monoclinic HfO2 (P21/c), interstitial H next to interstitial H, net spin 1 μB at charge +1 and 0 μB at charge 0, in a metastable form at charge +1 by DD-r2SCAN (remark: one charge is never the lowest (negative U); one vibration describes it poorly; such barriers missed their lab check, and real ones can be far lower) => classical capture barrier from the configuration-coordinate curves (electron capture at charge +1) 0.00 eV